We ran HSE06 ΔSCF on r2SCAN+rVV10 geometries on an As atom (bonded to 3 H, and to Zr of the surface) of intact adsorbed AsH3 on hydroxylated ($\bar{1}$11) surface of monoclinic ZrO$_2$ with 4.5 bridging OH groups per nm² (θ = 0.75 nm⁻²) (remark: its lab check passed, but had no case like this; its calibration, in a metal, may not carry over) and found that its BE(As 3d5/2) relative to E$_{vac}$ of the surface prior to adsorption (single-line experimental calibration) is 48.05 eV.

We ran RPBE on rescaled r2SCAN geometries on a freestanding 2.45 nm thick membrane with (0001) surface orientation, made of Ta$_2$N in P$\bar{3}$m1 (slab of 15 atomic planes cleaved to leave Ta 1.26 Å above the underlying N plane on each face, conduction along [11$\bar{2}$0] at 300 K) (remark: not checked against measurements) and found that its conductance per unit width in the ballistic limit (Fermi energy shifted by -0.2 eV) is 19.9 G₀/nm, its conductance per unit width in the ballistic limit (Fermi energy shifted by -0.1 eV) is 17.8 G₀/nm, its conductance per unit width in the ballistic limit (Fermi energy shifted by +0.1 eV) is 17.0 G₀/nm and its conductance per unit width in the ballistic limit (Fermi energy shifted by +0.2 eV) is 16.7 G₀/nm.

We ran HSE06 on r2SCAN geometries on an In atom (bonded to 5 O; to 6 O without the defect; 3.06 Å from the defect) at interstitial H (charge -1; as H on metal; nearest metals In at 1.9 Å, In at 2.1 Å, Zn at 2.7 Å, Zn at 2.9 Å and In at 3.1 Å) in amorphous In-Ga-Zn oxide (In:Ga:Zn = 5:1:6) (remark: such values missed their lab check, which had only other elements; a learned potential made the glass; usually not the lowest form at this charge) and found that its ¹¹⁵In quadrupolar coupling constant C_Q is 224 MHz.

We ran HSE06 on r2SCAN geometries on an extra Ti atom in amorphous Si4O5N2 (charge +3, Fermi level at mid-gap, mean over cells' lowest sites) (remark: not checked against measurements; a learned potential made the glass) and found that its dissolution energy with respect to a free Ti atom is -1.14 eV.

We ran harmonic transition-state theory on rev-vdW-DF2 on the reaction CH3O* → CH3* + O* on Al/Cu-terminated θ-CuAl2(101) (remark: this method missed its lab check on barriers) and found that its lg(k$_{fwd}$/s⁻¹) at 200 °C is -0.7, its lg(k$_{fwd}$/s⁻¹) at 300 °C is 1.8, its lg(k$_{fwd}$/s⁻¹) at 400 °C is 3.6 and its common logarithm of the rate constant of the back reaction in s⁻¹ per site, at 300 °C and unit coverages is -9.4.

We ran hybrid DFT (HSE06) on an interstitial Ga atom in zinc-blende BN (ground-state configuration along the migration path) (remark: a rival form or path lies close; not checked against measurements) and found that its relaxation volume at charge +1, Fermi level at the top of the valence band is 20.6 Å³ and its relaxation volume ΔV$_{rel}$ of the +1 charge state, Fermi energy at the conduction band edge is 21.1 Å³.

We ran DFT (r2SCAN) on Zn substituting for O in IrO$_2$ in P4$_2$/mnm (rich limits from the elemental reference phases or the onset of spontaneous vacancy formation, neglecting secondary compound phases) (remark: not checked against measurements) and found that its defect formation energy of dissolved Zn, Ir-rich chemical potentials, bulk Zn reference is 2.82 eV and its defect formation energy of dissolved Zn, O-rich chemical potentials, bulk Zn reference is 4.25 eV.

We ran DFT (r2SCAN) on Mg on Si's site next to interstitial C in 4H-SiC in P63mc (in its lowest form at each charge) (remark: not checked against measurements) and found that its P$_{min}$ (q = -1, E$_F$ at VBM), lowest principal value of the elastic dipole tensor P$_{ij}$ (P > 0 for expansion) is 14.3 eV, its second-largest principal value of the elastic dipole tensor P$_{ij}$ at q = -1 with the Fermi level at the valence band edge (positive sign for expansion) is 22.6 eV and its maximum principal elastic dipole, charge -1, E$_F$ − E$_{VBM}$ = 0 (positive for expansion) is 38.6 eV.

When the band of the Si-H stretch of SiH bonded to three Si (one mode per cell) at the reacting site after the step SiH2Cl2(g) → SiHCl2* + H* (at the two atoms of one dimer (bare Si and bare Si)) on pristine Si(001)(2×1) (slab model with a cell area of 2.4 nm²) is calculated with r2SCAN+rVV10 (remark: not checked against measurements; the product may have lower forms), the IR intensity per cell from the dynamic dipole normal to the surface is 8.5 km/mol.

We ran rev-vdW-DF2 on the reaction SiH2I2* → SiHI2* + H* on Si-terminated PtSi(011) (axes b < a < c) precovered with 15.8 Si per nm² (1.58 nm² cell) (remark: not checked against measurements; the surface itself rearranges; the layer rearranges into a lower form than its reference; an adsorbed state may be short-lived; the search may have missed a lower arrangement of the layer) and found that its ΔE$_{rxn}$ (species adsorbed separately) is -1.26 eV.

We ran HSE06 on r2SCAN geometries on an O atom (bonded to 1 In and 3 Ga at 1.91 to 2.33 Å) in amorphous mixed oxide of indium, gallium and zinc in the atomic proportions 3:1:1 (no defects, quench #8) (remark: such values missed their lab check; a learned potential made the glass) and found that its ¹⁷O C_Q is 3.41 MHz.

We ran LAK ΔSCF on r2SCAN geometries on a Zn atom (with a share of the trapped electrons; neighbours O at 1.98, 2.08 and 2.16 Å; H at 2.02 Å; nearest metal Ga at 2.60 Å; 1.64 Å from the defect) at an O vacancy with one H 2.0 Å away (charge -1; as H on metal; the missing O was bonded to 2 Ga and 2 Zn; the metals nearest to the vacant site are Ga at 1.5 Å, Zn at 1.6 Å, Ga at 2.0 Å, Zn at 2.7 Å and Zn at 2.8 Å) in amorphous GaZnO_x (Ga/Zn = 2/1) (remark: not checked against measurements; a learned potential made the glass; metals trap two of the electrons; without the cell's charged background, about 0.2 eV higher per unit of positive charge) and found that its Zn 2p binding energy relative to the average for zinc in the defect-free film is -0.22 eV.

We ran r2SCAN-D4/SMD//B3LYP-D4 on the aqueous cleavage of the Sn-O bond of Sn(OH)$_3$-OZn(OH)(H$_2$O)$_2$ (a cluster model of an oxide of In, Ga, Zn or Sn, such as IGZO or ITO) by H$_3$PO$_4$ (extra explicit waters: 3, etchant: 1 M, path: new group binds to the metal first) (remark: this method missed its lab check; includes the metal's uptake of water; the metal may hold too few waters; forms with a further bridge, which can be much lower, were left out) and found that its first transition-state free energy referenced to the reactants at infinite separation (tin–oxygen bond formation, 25 °C) is -115.7 kJ mol⁻¹, its Gibbs free energy at 25 °C of intermediate Int1 (after the metal binds a new ligand other than water, before bond cleavage) referenced to the infinitely separated reactants is -172.0 kJ mol⁻¹, its Gibbs free energy of the second intermediate (bond intact, new non-water ligand on the metal) relative to the separated reactants at 25 °C is -139.0 kJ mol⁻¹, its G$_{rel}$ of the 3rd TS (Sn-O bond-breaking step, T = 25 °C, zero at isolated reactants) is -124.8 kJ mol⁻¹ and its relative free energy of the product complex (PC) at 25 °C, with the sum of the isolated reactants set to zero is -148.5 kJ mol⁻¹.

When aqueous-phase B–O hydrolysis of the borosilicate glass model B(OH)$_2$–OSi(OH)$_3$ with H$_3$O⁺ as the acid (associative pathway, 4 additional explicit waters, etchant concentration 1 mol/L) is calculated with B3LYP-D4/C-PCM (remark: this method missed its lab check; probably too high, as the hydronium must stay beside the bond), the free energy rise between the two structures that determine the ωB97M-V barrier (25 °C) is 55.9 kJ mol⁻¹.

When Mg substituting for Al paired with S substituting for N in w-AlN (charge +1, spin 1/2, about Cs symmetry, nucleus: Mg with 4 N at 1.97 to 2.41 Å and 1 S at 2.35 Å, part of the defect, 2.12 Å from the atom with the most spin) is calculated with r2SCAN on HSE06 geometries, the C$_Q$(²⁵Mg) is -18.5 MHz and the spin-up minus spin-down electron count in the atom's Voronoi cell is 0.025 electrons.

When the first intermediate in the aqueous cleavage of the Si-Si bond of SiF-Si across the dimer of a nine-atom cage cut from Si(100) and capped with H (a cluster model of silicon) by water (3 further explicit waters, in pure water, associative path; at this point: adduct) is calculated with ωB97M-V/SMD//B3LYP-D4, the WBI of the Si–Si bond to the leaving group is 0.90, the IAO charge on the central Si atom is 0.79 e, the leaving-silicon IAO charge is 0.00 e and the Wiberg bond index (WBI) for the new Si-O bond is 0.64.

We ran DFT-PBEsol on AlN in the layered hexagonal phase constrained to stay flat, with P replacing 4.17% of the anions (Al$_{48}$P$_2$N$_{46}$ cell at its equilibrium lattice parameters) (remark: not checked against measurements) and found that its lattice parameter a is 3.324 Å and its unit-cell dimension along the c axis is 4.244 Å.

When Li substituting for Al in Y$_3$Al$_5$O$_{12}$ garnet (Wyckoff 24d, CN = 4 (O), d$_{avg}$ = 1.77 Å, μ$_i$ = μ$_i$(elemental phase)) is calculated with r2SCAN with HSE06 band edges (remark: not checked against measurements), the energy of defect formation with the Fermi level at the gap centre is 4.77 eV and the favoured charge state with the Fermi energy at the middle of the band gap is -2 e.

When hydrogen interstitial defect in a-In-Sn-O, In/Sn = 9/1 (sample average) is calculated with r2SCAN + transition-state theory (remark: a learned potential made the glass; the activation energy is too high, to judge by measurements on In-Ga-Zn oxides), the trap-limited defect diffusivity at 100 °C as log10(D in cm²/s), E$_F$ at the CBM, trapping in charge state -1 is -17.8, the trap-limited defect diffusivity at 200 °C as log10(D in cm²/s), E$_F$ at the CBM, trapping in charge state -1 is -14.5, the trap-limited defect diffusivity at 300 °C as log10(D in cm²/s), E$_F$ at the CBM, trapping in charge state -1 is -12.3 and the trap-limited defect diffusivity at 400 °C as log10(D in cm²/s), E$_F$ at the CBM, trapping in charge state -1 is -10.8.

We ran r2SCAN with HSE06 band edges on Cu substituting for Mg in MgZn$_7$Se$_8$ in F$\bar{4}$3m (alloy with ordered site occupancies) (remark: a further charge may be stable; this method missed its lab check) and found that its highest stable charge state is 0.00 e and its lowest value of q among the stable charge states is -1 e.

When the reaction Ba* + 2 F* + 2 CH3OH(g) → Ba vacancy + Ba(OCH3)2(g) + 2 HF(g) at a top Ba atom (originally bonded to 7 F) on BaF$_2$(111) slab (in-plane supercell area: 1.48 nm2) is calculated with r2SCAN+rVV10 (remark: this method missed its lab check on which materials etch), the overall reaction energy, normalised to the number of atoms removed is 7.51 eV.

When an ordered monolayer of the thiol C12H10S (R-SH → RS* + H*, R = biphenyl-4-yl, H* on a surface anion) on uncovered (10$\bar{1}$0) surface of hexagonal wurtzite-type ZnO (packing density 3.98 molecules/nm², 2 per supercell) is calculated with rev-vdW-DF2 (remark: not checked against measurements), the reaction energy per molecule relative to the uncoated surface and gas-phase molecules (negative = favorable) is -2.53 eV and the grafting energy per unit area from the vapour onto the ungrafted surface (negative = favourable) is -10.1 eV/nm².

We ran r2SCAN-D4/SMD//B3LYP-D4 on the aqueous cleavage of the Si-O bond of Si(SiH3)3-OH (a cluster model of silicon) by OH⁻ (associative pathway, 3 additional explicit waters, etchant concentration 1 mol/L) (remark: this method missed its lab check; the change with temperature is unreliable) and found that its common logarithm of the transition-state theory (TST) rate per bond per second in 1 molar etchant at 80 °C is 4.0.

When Hf$_{0.5}$Zr$_{0.5}$O$_2$, polar orthorhombic phase (Pca21) ((011) thin film, in-plane biaxial strain -2%, one Hf$_{16}$Zr$_{16}$O$_{64}$ quasirandom supercell, homogeneous ferroelectric switching with the path passing through the tetragonal polymorph) is calculated with DFT (r2SCAN) (remark: not checked against measurements), the P$_{sp}$ (half the switching charge along c) is 56.4 μC/cm2.